Simulation summary

Task: estimate the HSE06 on r2SCAN geometries result for an In atom (bonded to 5 O and 1 H; to 5 O without the defect; 1.84 Å from the defect) at interstitial H (charge -1; as H on metal; nearest metals Zn at 1.7 Å, In at 1.8 Å, Ga at 3.0 Å, Zn at 3.0 Å and Ga at 3.5 Å) in amorphous InGaZnO4 quenched at 270 K/ps (remark: such values missed their lab check, which had only other elements; a learned potential made the glass; usually not the lowest form at this charge).
Answer: quadrupole coupling C_Q of ¹¹⁵In -335 MHz